[MS0] MgZrGa2 (space group P4/mmm), neutral Ga vacancy, 32-atom cell: average DOS within approximately ±0.4 eV of the Fermi level = 0.328 states/eV per atom
[LDA] Cd1 Hg1 Mg2 Se4(010) (space group Cm), 10.7 Å thin film: ionization energy = 6.03 eV